Computed values

Calculations on BaCa3Sn2Sb4 (C2) with DFT-LDA (remark: doubtful: it includes the strain energy of another functional's geometry) yield an energy of mixing from Ba2SnSb2 and Ca2SnSb2 in the Immm structure of 22.28 meV/atom.